Q: What does r²SCAN+rVV10 give for V lattice-matched in-plane to an Pd(110) substrate?
A: The epitaxial strain relative to fcc (110) at the same volume per atom (positive = tensile) is 3.8 %.

Task: estimate the r2SCAN result for a Hf atom (bonded to 7 O at 2.06 to 2.34 Å; 5.5 Å into the amorphous HfO2 from the electrode's outer plane) in a stack of amorphous HfO2 between W(110) electrodes (remark: one small model of the interface; the stack has a lower, rebuilt form).
Answer: net atomic charge of Hf from Bader analysis of the ground state 2.72 e

Task: estimate the harmonic transition-state theory on optB88-vdW//rev-vdW-DF2 result for the reaction Ti(CH3CH(CH2)CH3)CpCl2* + H* → TiCpCl2* + CH3CH(CH3)CH3* on Al-terminated γ-TiAl(110) (remark: the same calculation in rev-vdW-DF2 missed its lab check on barriers; the barrier may be far too high, as the path may not begin at the reactant's lowest pose).
Answer: common logarithm of the rate constant of the forward reaction in s⁻¹ per site, at 200 °C and unit coverages -1.2, common logarithm of the rate constant of the forward reaction in s⁻¹ per site, at 300 °C and unit coverages 1.4, common logarithm of the rate constant of the forward reaction in s⁻¹ per site, at 400 °C and unit coverages 3.2 and log10 of the site-normalized backward rate constant in s⁻¹ at unit coverages, 300 °C -6.7

Q: What does RPBE//rev-vdW-DF2 give for CH3CH2OH(ads) → CH3CHOH(ads) + H(ads) on Mo(110) at a CH2CHCHCH2 precoverage of 1.8 nm⁻² (1.12 nm² cell) (remark: any barrier to entering the layer is left out)?
A: The ETS relative to the gas-phase reactant is 0.86 eV.

Task: estimate the r²SCAN+rVV10 result for atomic H adsorbed on chlorinated monoclinic HfO2(-111), with 2.3 terminal Cl and 6.9 bridging Cl per nm² (coverage 0.76 per nm²).
Answer: E_def,surf 1.80 eV, interaction term of the adsorption energy, with adsorbate and surface in their deformed geometries -2.65 eV, change in nonlocal dispersion energy on adsorption 0.00 eV, change in zero-point vibrational energy on adsorption 0.21 eV and largest harmonic wavenumber of the adsorbed species 2315 cm^-1

Task: estimate the PBE0-D3(BJ) on r²SCAN+rVV10 geometries result for the reaction Hf-O + HF → Hf-F + H-O of one molecule with one Hf-O bond in amorphous HfAl2O5 (at one 2.12 Å bond picked as typical, with the attacked Hf bonded to 8 O, and the leaving O to 3 Hf at angles of 90° and 95° to the bond) (remark: a learned potential made the glass).
Answer: calculated Γ-point band gap of the cell before the molecule is introduced 6.43 eV

Q: What does r²SCAN+rVV10//rev-vdW-DF2 give for the reaction cyclo[C(CH2CH3)CH2CH2CHCH]* → EtCpH* + H* on Co/Si-terminated CoSi2(110) (EtCpH: 1-ethylcyclopentadiene) (remark: the same calculation in rev-vdW-DF2 missed its lab check)?
A: The transition-state energy relative to the adsorbed reactant is 0.51 eV.

Task: estimate the HSE06 result for a vacancy on the O sublattice (V(O)) in Si2N2O (disilicon dinitride oxide) in Cmc21, #36 (charge +1, spin 1/2, about Cs symmetry, nucleus: Si with 3 N at 1.69 to 1.70 Å, with the most spin, mean of 2 alike) (remark: this charge is never the stable one; the isotropic part lacks core polarization).
Answer: ²⁹Si HFC Axx (principal value of smallest magnitude) -145 MHz, intermediate-magnitude principal value of the ²⁹Si hyperfine tensor -146 MHz and ²⁹Si principal hyperfine coupling constant of largest magnitude -211 MHz